First-principles data

## C<sub>5</sub>Ta<sub>4</sub>Zr (space group I4/mmm), neutral Zr monovacancy, 50-atom cell
r2SCAN results
mean outward relaxation of the nearest neighbours around the defect: 0.023 Å
maximum atomic displacement in the host lattice: 0.100 Å

## Ag<sub>6</sub>Pd<sub>7</sub> (space group R-3m), neutral Ag monovacancy (8-fold site), 52-atom cell
r2SCAN results
mean outward relaxation of the nearest neighbours around the defect: -0.084 Å
maximum atomic displacement in the host lattice: 0.268 Å

## Ag<sub>3</sub>Mg<sub>4</sub>Rh<sub>2</sub> (space group P-3m1), neutral Mg-on-Rh antisite, 36-atom cell
r2SCAN results
mean outward relaxation of the nearest neighbours around the defect: 0.060 Å
maximum atomic displacement in the host lattice: 0.217 Å

## ordered W<sub>0.25</sub>Mo<sub>0.75</sub>Fe<sub>2</sub> (space group P3m1), neutral Fe monovacancy (site 1 of 4), 36-atom cell
r2SCAN results
mean outward relaxation of the nearest neighbours around the defect: -0.136 Å
maximum atomic displacement in the host lattice: 0.149 Å

## Al<sub>5</sub>AsGa<sub>3</sub>N<sub>7</sub> (space group Cm), neutral Al monovacancy (site 5 of 5), 32-atom cell
r2SCAN results
mean outward relaxation of the nearest neighbours around the defect: 0.206 Å
maximum atomic displacement in the host lattice: 0.281 Å

## As<sub>3</sub>Ga<sub>5</sub>Te<sub>3</sub> (space group Pmm2), neutral Te monovacancy (3-fold site), 66-atom cell
r2SCAN results
mean outward relaxation of the nearest neighbours around the defect: -0.638 Å
maximum atomic displacement in the host lattice: 0.926 Å

## Si<sub>7</sub>Sn<sub>5</sub> (space group Pmm2), neutral Si monovacancy (site 4 of 7), 24-atom cell
r2SCAN results
mean outward relaxation of the nearest neighbours around the defect: -0.239 Å
maximum atomic displacement in the host lattice: 0.336 Å

## S<sub>3</sub>Se<sub>5</sub>TaW<sub>3</sub> (space group P3m1), neutral W monovacancy (next to 3 S and 3 Se), 36-atom cell
r2SCAN+D3(BJ) results
mean outward relaxation of the nearest neighbours around the defect: 0.045 Å
maximum atomic displacement in the host lattice: 0.162 Å

## AlAuHf (space group P31m), neutral Al-on-Hf antisite, 27-atom cell
r2SCAN results
mean outward relaxation of the nearest neighbours around the defect: -0.017 Å
maximum atomic displacement in the host lattice: 0.096 Å

## In6NP2As3 (space group P1), neutral P vacancy (site 1 of 2), 24-atom cell
r2SCAN results
mean outward relaxation of the nearest neighbours around the defect: -0.156 Å
maximum atomic displacement in the host lattice: 0.635 Å

## Bi<sub>2</sub>Pd<sub>2</sub>Sr (space group P-1), neutral Sr monovacancy, 30-atom cell
r2SCAN results
mean outward relaxation of the nearest neighbours around the defect: -0.004 Å
maximum atomic displacement in the host lattice: 0.118 Å

## Br<sub>2</sub>CsIn (space group C2/c), neutral Br monovacancy, 32-atom cell
r2SCAN results
mean outward relaxation of the nearest neighbours around the defect: -0.322 Å
maximum atomic displacement in the host lattice: 1.309 Å

## CrPd12Bi3 (space group P4/mmm), neutral Pd vacancy (site 1 of 5), 32-atom cell
r2SCAN results
mean outward relaxation of the nearest neighbours around the defect: -0.074 Å
maximum atomic displacement in the host lattice: 0.117 Å

## Co<sub>8</sub>MoNbW<sub>2</sub> (space group P-4m2), neutral Co monovacancy (site 1 of 2), 24-atom cell
r2SCAN results
mean outward relaxation of the nearest neighbours around the defect: -0.111 Å
maximum atomic displacement in the host lattice: 0.171 Å

## InPtTh (space group P-62m), neutral Th monovacancy, 27-atom cell
r2SCAN results
mean outward relaxation of the nearest neighbours around the defect: -0.015 Å
maximum atomic displacement in the host lattice: 0.260 Å

## CrCuGeS<sub>4</sub> (space group C2/m), neutral Ge monovacancy, 28-atom cell
r2SCAN results
mean outward relaxation of the nearest neighbours around the defect: 0.066 Å
maximum atomic displacement in the host lattice: 0.151 Å